First-principles data

Q: What does rev-vdW-DF2 give for SiH adlayer on the Ru(10-11) surface (slab cell with a surface area of 0.93 nm²)?
A: The mean energy of formation per adsorbate from SiH4(g) and H2(g) at 15.1 per nm² is -1.51 eV.